At the r2SCAN+rVV10 level, Fr2MnTe2 (Ibam, orthorhombic) shows an EFG Vzz (Fr) of -7.52 ×10²¹ V/m², an EFG asymmetry parameter η at the Fr site of 0.40, an EFG Vzz (Mn) of -1.21 ×10²¹ V/m², an EFG asymmetry parameter η at the Mn site of 0.65, a Mn quadrupolar coupling magnitude of 9.65 MHz and a highest Mn NQR frequency of 2.71 MHz. At the r2SCAN+rVV10 level, KMnPuS3 (Cmcm) shows an EFG Vzz (K) of 0.23 ×10²¹ V/m², an EFG asymmetry parameter η at the K site of 0.56, a K quadrupolar coupling magnitude of 0.330 MHz, a highest K NQR frequency of 0.173 MHz, an EFG Vzz (Mn) of -3.55 ×10²¹ V/m² and an EFG asymmetry parameter η at the Mn site of 0.51. At the r2SCAN meta-GGA level, Ca3AgO4 (Cmmm, orthorhombic) shows an EFG Vzz (Ag) of 10.1 ×10²¹ V/m² and an EFG asymmetry parameter η at the Ag site of 0.16. According to r2SCAN+U, Li4MnFeO6 (C2, monoclinic) has an EFG Vzz (Mn) of -2.77 ×10²¹ V/m², an EFG asymmetry parameter η at the Mn site of 0.09, a Mn quadrupolar coupling magnitude of 22.1 MHz, a highest Mn NQR frequency of 6.61 MHz, an EFG Vzz (Fe) of 3.53 ×10²¹ V/m² and an EFG asymmetry parameter η at the Fe site of 0.04. At the r2SCAN meta-GGA level, FeNi2Rh (I-4m2, tetragonal) shows an EFG Vzz (Fe) of -3.21 ×10²¹ V/m², an EFG asymmetry parameter η at the Fe site of 0.00, an EFG Vzz (Rh) of 0.74 ×10²¹ V/m² and an EFG asymmetry parameter η at the Rh site of 0.00. According to r2SCAN meta-GGA, Zr2ZnSb (P21/m, monoclinic) has an EFG Vzz (Zn) of -3.68 ×10²¹ V/m², an EFG asymmetry parameter η at the Zn site of 0.07, a Zn quadrupolar coupling magnitude of 10.9 MHz, a highest Zn NQR frequency of 3.26 MHz, an EFG Vzz (Sb) of -5.21 ×10²¹ V/m² and an EFG asymmetry parameter η at the Sb site of 0.39. According to r2SCAN meta-GGA, Y3Ni3In (Cmcm) has an EFG Vzz (In) of 9.42 ×10²¹ V/m², an EFG asymmetry parameter η at the In site of 0.31, an In quadrupolar coupling magnitude of 176 MHz and a highest In NQR frequency of 29.1 MHz. According to r2SCAN+rVV10, K2AgNbTe4 (Fddd, orthorhombic) has an EFG Vzz (K) of 0.46 ×10²¹ V/m², an EFG asymmetry parameter η at the K site of 0.31, a K quadrupolar coupling magnitude of 0.677 MHz, a highest K NQR frequency of 0.344 MHz, an EFG Vzz (Ag) of -4.12 ×10²¹ V/m² and an EFG asymmetry parameter η at the Ag site of 0.20. At the r2SCAN meta-GGA level, La5Sc4 (I4/mmm, tetragonal) shows an EFG Vzz (Sc) of 0.13 ×10²¹ V/m², an EFG asymmetry parameter η at the Sc site of 0.26, a Sc quadrupolar coupling magnitude of 0.669 MHz and a highest Sc NQR frequency of 0.142 MHz. According to r2SCAN meta-GGA, Li2EuGeS4 (I-42m, tetragonal) has an EFG Vzz (S) of 13.8 ×10²¹ V/m², an EFG asymmetry parameter η at the S site of 0.16, a S quadrupolar coupling magnitude of 23.1 MHz and a highest S NQR frequency of 11.6 MHz. At the r2SCAN meta-GGA level, Ba2InAlO5 (Imma, orthorhombic) shows an EFG Vzz (Ba) of 10.7 ×10²¹ V/m², an EFG asymmetry parameter η at the Ba site of 0.43, a Ba quadrupolar coupling magnitude of 61.3 MHz, a highest Ba NQR frequency of 31.6 MHz, an EFG Vzz (In) of 13.8 ×10²¹ V/m² and an EFG asymmetry parameter η at the In site of 0.23. At the r2SCAN meta-GGA level, TbNiGa (Pnma, orthorhombic) shows an EFG Vzz (Ni) of 4.51 ×10²¹ V/m², an EFG asymmetry parameter η at the Ni site of 0.38, a Ni quadrupolar coupling magnitude of 17.7 MHz, a highest Ni NQR frequency of 9.05 MHz, an EFG Vzz (Ga) of 5.19 ×10²¹ V/m² and an EFG asymmetry parameter η at the Ga site of 0.07. According to r2SCAN+rVV10, Rb2TeBr4F2 (C2/m, monoclinic) has an EFG Vzz (Br) of 35.2 ×10²¹ V/m², an EFG asymmetry parameter η at the Br site of 0.14, a Br quadrupolar coupling magnitude of 263 MHz, a highest Br NQR frequency of 132 MHz, an EFG Vzz (F) of 10.8 ×10²¹ V/m² and an EFG asymmetry parameter η at the F site of 0.10. According to r2SCAN+U, Cs3K2NpF9 (P-3m1, trigonal) has an EFG Vzz (K) of -0.49 ×10²¹ V/m², an EFG asymmetry parameter η at the K site of 0.00, a K quadrupolar coupling magnitude of 0.710 MHz and a highest K NQR frequency of 0.355 MHz. At the r2SCAN+rVV10 level, C4H16ClI5N8S4 (P21/c, monoclinic) shows an EFG Vzz (Cl) of -4.22 ×10²¹ V/m², an EFG asymmetry parameter η at the Cl site of 0.05, a Cl quadrupolar coupling magnitude of 8.33 MHz and a highest Cl NQR frequency of 4.17 MHz. According to r2SCAN meta-GGA, Mg14GaSi (Amm2, orthorhombic) has an EFG Vzz (Ga) of 5.67 ×10²¹ V/m², an EFG asymmetry parameter η at the Ga site of 0.29, a Ga quadrupolar coupling magnitude of 23.5 MHz, a highest Ga NQR frequency of 11.9 MHz, an EFG Vzz (Si) of 0.95 ×10²¹ V/m² and an EFG asymmetry parameter η at the Si site of 0.01. At the r2SCAN+rVV10 level, MnNb2S6 (C2/m) shows an EFG Vzz (Mn) of 5.02 ×10²¹ V/m², an EFG asymmetry parameter η at the Mn site of 0.60, a Mn quadrupolar coupling magnitude of 40.0 MHz, a highest Mn NQR frequency of 11.3 MHz, an EFG Vzz (Nb) of 2.87 ×10²¹ V/m² and an EFG asymmetry parameter η at the Nb site of 0.42. At the r2SCAN meta-GGA level, TiWB3 (Cmcm, orthorhombic) shows an EFG Vzz (Ti) of 1.06 ×10²¹ V/m², an EFG asymmetry parameter η at the Ti site of 0.10, a Ti quadrupolar coupling magnitude of 6.33 MHz, a highest Ti NQR frequency of 1.35 MHz, an EFG Vzz (W) of 8.04 ×10²¹ V/m² and an EFG asymmetry parameter η at the W site of 0.18. According to r2SCAN meta-GGA, LiSn2SeS3 (R-3m, rhombohedral) has an EFG Vzz (S) of -5.76 ×10²¹ V/m², an EFG asymmetry parameter η at the S site of 0.74, a S quadrupolar coupling magnitude of 9.66 MHz and a highest S NQR frequency of 5.25 MHz. According to r2SCAN meta-GGA, SrLaPd4Si4 (P4/mmm) has an EFG Vzz (Sr) of -1.49 ×10²¹ V/m², an EFG asymmetry parameter η at the Sr site of 0.00, a Sr quadrupolar coupling magnitude of 11.0 MHz, a highest Sr NQR frequency of 1.83 MHz, an EFG Vzz (La) of -0.33 ×10²¹ V/m² and an EFG asymmetry parameter η at the La site of 0.00. According to r2SCAN meta-GGA, AcHCl2 (P21/m) has an EFG Vzz (Ac) of 12.5 ×10²¹ V/m², an EFG asymmetry parameter η at the Ac site of 0.42, an EFG Vzz (H) of -0.28 ×10²¹ V/m², an EFG asymmetry parameter η at the H site of 0.20, a H quadrupolar coupling magnitude of 0.019 MHz and a highest H NQR frequency of 0.015 MHz. At the r2SCAN meta-GGA level, La2MgIn8 (P4/mmm, tetragonal) shows an EFG Vzz (La) of -1.96 ×10²¹ V/m², an EFG asymmetry parameter η at the La site of 0.00, a La quadrupolar coupling magnitude of 9.78 MHz, a highest La NQR frequency of 2.10 MHz, an EFG Vzz (Mg) of -0.31 ×10²¹ V/m² and an EFG asymmetry parameter η at the Mg site of 0.00. At the r2SCAN+U level, InGaMo2O8 (P-3m1) shows an EFG Vzz (In) of -4.68 ×10²¹ V/m², an EFG asymmetry parameter η at the In site of 0.00, an In quadrupolar coupling magnitude of 87.3 MHz, a highest In NQR frequency of 14.6 MHz, an EFG Vzz (Ga) of -0.36 ×10²¹ V/m² and an EFG asymmetry parameter η at the Ga site of 0.00. According to r2SCAN+U, AgCu2GeF8 (P-1, triclinic) has an EFG Vzz (Ag) of -10.1 ×10²¹ V/m², an EFG asymmetry parameter η at the Ag site of 0.83, an EFG Vzz (Cu) of 9.78 ×10²¹ V/m², an EFG asymmetry parameter η at the Cu site of 0.24, a Cu quadrupolar coupling magnitude of 52.0 MHz and a highest Cu NQR frequency of 26.3 MHz.